## Ca4CrN4(011) slab (Pnma, no. 62), spin-paired calculation
r2SCAN results
surface energy per unit area: 0.91 J m-2

## BaSr2RhO5(001) slab (Immm, no. 71)
r2SCAN results
surface energy per unit area: 1.09 J m-2

## TiTaMo(11-2) slab (C2/m, no. 12)
r2SCAN results
surface energy per unit area: 2.55 J m-2

## BiGaO4(331) slab (Cmmm, no. 65)
r2SCAN results
surface energy per unit area: 0.85 J m-2

## AgMgGaTe3(106) slab (I-42d, no. 122)
r2SCAN+rVV10 results
surface energy per unit area: 0.46 J m-2

## KCdGe (P21/c), (100) surface
r2SCAN results
surface energy per unit area: 0.26 J m-2

## HfTaSi (Fmmm), (111) surface
r2SCAN results
surface energy per unit area: 2.38 J m-2

## Rb2AgIn7(113) slab (P4mm, no. 99)
r2SCAN results
surface energy per unit area: 0.48 J m-2